We ran DFT-r2SCAN on orthorhombic Cu3Ta13 intermetallic (Amm2) and found that its density of states within about 0.4 eV of the Fermi level is 0.865 states/eV per atom.

We ran MACE-MPA-0 (machine-learned potential) on tetragonal YCu2Sn2 intermetallic (P4/nmm) (-2% biaxial strain in the (001) plane) and found that its energy relative to the unstrained cell is 4.767 meV/atom and its mean in-plane stress, positive in tension is -1.903 GPa.

When Hf2ZrGeO8 (I-42m) is calculated with DFT-r2SCAN, the energy of formation is -3.37 eV/atom.

We ran DFT-r2SCAN on monoclinic Ta9Ir intermetallic (C2/m) (+1% uniaxial strain along [010]) and found that its calculated band gap is 0.00 eV.

We ran HSEsol on orthorhombic Lu3NbO7 (lutetium niobium oxide) (Pnma) and found that its bulk modulus is 155 GPa.

When Cs2RuF6 (Fm-3m) is calculated with DFT-r2SCAN, the lattice constant a is 9.007 Å, the density is 4.372 g/cm³ and the mean distance to the nearest neighbour is 2.215 Å.

We ran DFT-r2SCAN on trigonal Nb2WSi3C6 (P3m1) (-2% uniaxial strain along [1-100]) and found that its density of states within about 0.4 eV of the Fermi level is 0.270 states/eV per atom, its energy relative to the unstrained cell is 4.780 meV/atom and its uniaxial stress, positive in tension is -6.428 GPa.

When trigonal Sc4TiMnCo6 intermetallic (P-3m1) is calculated with DFT-PBEsol, the calculated band gap is 0.00 eV.

When Mg3Sn3Se2Te4 (C2/m) (+3% uniaxial strain along [001]) is calculated with DFT-PBEsol, the volume is 27.4 Å³/atom.

We ran DFT-HSE06 on monoclinic Ba3In2As2P2 (Cm) (+1.5% biaxial strain in the (001) plane, other dimensions held) and found that its calculated smallest direct gap is 1.071 eV, its energy relative to the unstrained cell is 3.148 meV/atom and its mean in-plane stress, positive in tension is 1.123 GPa.

We ran MACE-MPA-0 (machine-learned potential) on tetragonal MnRh2In4 intermetallic (P4/mmm) and found that its bulk modulus is 94 GPa.

We ran DFT-r2SCAN on tetragonal YbZnSbF (P4/nmm) (remark: 4f levels left out) and found that its median energy of the optical transitions is 4.123 eV.

When rhombohedral HgB2GeO6 (R-3) (-2.25% biaxial strain in the (11-20) plane) is calculated with DFT-PBEsol, the mean electron mass is 0.48 m_e.

We ran AM05 on Rh2Pt4In7Sn (Pm) and found that its density of states within about 0.4 eV of the Fermi level is 0.498 states/eV per atom.

We ran HSEsol on cubic TiFe5 intermetallic (F-43m) (remark: doubtful) and found that its density of states within about 0.2 eV of the Fermi level is 0.178 states/eV per atom, its spin polarisation near the Fermi level is 26.86 % and its largest spin moment on one atom is 3.241 μB.

We ran DFT-r2SCAN on hexagonal Mo3InO9 (molybdenum indium oxide) (P6mm) (+3.6% uniaxial strain along [0001]) and found that its lattice constant a is 7.248 Å, its lattice constant c is 4.196 Å, its density is 4.755 g/cm³, its mean distance to the nearest neighbour is 1.883 Å, its shortest distance from Mo to its first shell of neighbours is 1.704 Å and its longest distance from Mo to its first shell of neighbours is 1.924 Å.